DFT results

Calculations on an In atom (bonded to 6 O; 3.62 Å from the defect) at interstitial H (charge +1; as a hydroxyl; nearest metals Zn at 2.6 Å, Zn at 2.6 Å, In at 2.8 Å, In at 2.9 Å and Ga at 3.2 Å) in amorphous InGaZnO4 with a low mass density of 5.24 g cm⁻³ with r²SCAN (remark: such values missed their lab check, which had only other elements; a learned potential made the glass) yield a ¹¹⁵In nuclear quadrupole coupling constant (C_Q) of 128 MHz and a quadrupolar asymmetry parameter η_Q of 0.20.
Calculations on an In atom (bonded to 5 O; 3.85 Å from the defect) at interstitial H (charge +1; as a hydroxyl; nearest metals Ga at 2.5 Å, Ga at 2.6 Å, In at 2.9 Å, In at 3.3 Å and Zn at 3.5 Å) in amorphous In-Ga-Zn oxide (In:Ga:Zn = 1:3:2) with HSE06 on r²SCAN geometries (remark: such values missed their lab check, which had only other elements; a learned potential made the glass; the sign means little, as η is near 1) yield a ¹¹⁵In nuclear quadrupole coupling constant (C_Q) of 243 MHz.
With LAK on r²SCAN geometries, we obtain for an In atom (bonded to 5 O and 1 H; to 5 O without the defect; 1.86 Å from the defect) at interstitial H (charge -1; as H on metal; nearest metals Ga at 1.8 Å, In at 1.9 Å, Ga at 2.8 Å, In at 3.1 Å and In at 3.3 Å) in a-In–Ga–Zn–O with cation ratio In:Ga:Zn = 2:2:1 (remark: such values missed their lab check, which had only other elements; a learned potential made the glass; usually not the lowest form at this charge) a ¹¹⁵In nuclear quadrupole coupling constant (C_Q) of -232 MHz.
With HSE06 on r²SCAN geometries, we obtain for an In atom (bonded to 5 O; 3.74 Å from the defect) at an O vacancy (charge 0; the missing O was bonded to 2 Ga and 1 Zn; nearest metals Ga at 1.4 Å, Ga at 1.5 Å, Zn at 2.1 Å, Ga at 2.8 Å and Ga at 3.7 Å) in a-In–Ga–Zn–O with cation ratio In:Ga:Zn = 2:1:1 (remark: such values missed their lab check, which had only other elements; a learned potential made the glass) a ¹¹⁵In nuclear quadrupole coupling constant (C_Q) of 120 MHz.
Calculations on an In atom (bonded to 5 O; 3.11 Å from the defect) at an O vacancy holding two H (charge 0; as two H on metals; the missing O was bonded to 1 In and 3 Zn; nearest metals Zn at 1.9 Å, Zn at 1.9 Å, In at 2.1 Å, Zn at 2.2 Å and In at 3.6 Å) in amorphous In-Ga-Zn oxide (In:Ga:Zn = 5:1:6) with LAK on r²SCAN geometries (remark: such values missed their lab check, which had only other elements; a learned potential made the glass) yield a ¹¹⁵In nuclear quadrupole coupling constant (C_Q) of 324 MHz.
With r²SCAN, we obtain for an In atom (bonded to 4 O at 2.03 to 2.07 Å) in a-In–Ga–Zn–O with cation ratio In:Ga:Zn = 4:2:3 (pristine, quenched model 6) (remark: such values missed their lab check, which had only other elements; a learned potential made the glass) a ¹¹⁵In nuclear quadrupole coupling constant (C_Q) of 51 MHz and a quadrupolar asymmetry parameter η_Q of 0.34.
With r²SCAN with semicore states, we obtain for an In atom (bonded to 6 O at 2.10 to 2.25 Å) in a-In–Ga–Zn–O with cation ratio In:Ga:Zn = 3:1:2 (pristine, quenched model 1) (remark: such values missed their lab check, which had only other elements; a learned potential made the glass; the sign means little, as η is near 1) a ¹¹⁵In nuclear quadrupole coupling constant (C_Q) of -175 MHz.
With HSE06 on r²SCAN geometries, we obtain for an In atom (bonded to 5 O; to 6 O without the defect; 2.66 Å from the defect) (the higher in coupling of 2 such) at an O vacancy (charge +2; the missing O was bonded to 4 In; nearest metals In at 2.4 Å, Ga at 2.4 Å, In at 2.6 Å, In at 2.7 Å and In at 2.7 Å) in amorphous In-Ga-Zn oxide (In:Ga:Zn = 3:1:1) (remark: such values missed their lab check, which had only other elements; a learned potential made the glass; the structure isn't a minimum in HSE06; the sign means little, as η is near 1) a ¹¹⁵In nuclear quadrupole coupling constant (C_Q) of 321 MHz.
Calculations on an In atom (bonded to 6 O; 3.82 Å from the defect) at an O vacancy (charge 0; the missing O was bonded to 4 In; nearest metals In at 1.9 Å, In at 2.1 Å, In at 2.3 Å, In at 2.3 Å and In at 3.4 Å) in a-In–Ga–Zn–O with cation ratio In:Ga:Zn = 10:1:1 with HSE06 on r²SCAN geometries (remark: such values missed their lab check, which had only other elements; a learned potential made the glass; the sign means little, as η is near 1) yield a ¹¹⁵In nuclear quadrupole coupling constant (C_Q) of -211 MHz.
With HSE06 on r²SCAN geometries, we obtain for an In atom (bonded to 6 O; 3.90 Å from the defect) at interstitial H (charge -1; as H on metal; nearest metals Ga at 1.5 Å, Ga at 3.0 Å, In at 3.0 Å, Ga at 3.1 Å and Ga at 3.2 Å) in amorphous In-Ga-O with In:Ga = 3:1 (remark: such values missed their lab check, which had only other elements; a learned potential made the glass; usually not the lowest form at this charge) a ¹¹⁵In nuclear quadrupole coupling constant (C_Q) of 131 MHz.
With r²SCAN, we obtain for an In atom (bonded to 6 O; 2.80 Å from the defect) at interstitial H (charge +1; as a hydroxyl; nearest metals Zn at 2.3 Å, In at 2.6 Å, In at 2.7 Å, In at 2.8 Å and In at 2.8 Å) in amorphous In-Zn-O with In:Zn = 2:1 (remark: such values missed their lab check, which had only other elements; a learned potential made the glass) a ¹¹⁵In nuclear quadrupole coupling constant (C_Q) of 201 MHz and a quadrupolar asymmetry parameter η_Q of 0.89.
Calculations on an In atom (bonded to 5 O; 3.10 Å from the defect) at interstitial H (charge +1; as a hydroxyl; nearest metals In at 2.6 Å, In at 2.6 Å, In at 2.7 Å, In at 3.1 Å and In at 3.3 Å) in In2O3 with an amorphous structure with LAK on r²SCAN geometries (remark: such values missed their lab check, which had only other elements; a learned potential made the glass) yield a ¹¹⁵In nuclear quadrupole coupling constant (C_Q) of 184 MHz.